Task: estimate the hybrid DFT (HSE06) result for a random alloy of CaV0.625Ti0.375O3 [Pnma].
Answer: computed E_gap 1.80 eV

Q: What does hybrid DFT (HSE06) give for a disordered solid solution of Be0.875Zn0.125SiN2 [Pna21, #33]?
A: The computed E_gap is 6.39 eV.

Task: estimate the DFT (r2SCAN) result for Sc6AsS5 [C2/m].
Answer: computed E_gap 0.00 eV

Task: estimate the DFT (r2SCAN) result for neodymium phosphide [Fm-3m, #225] (remark: 4f levels left out).
Answer: computed E_gap 0.00 eV